We ran PBEsol, harmonic on BeIr₂LuSi in #107 (element: Ir) and found that its root-mean-square displacement of Ir along one axis at 298 K by PBEsol is 0.060 Å.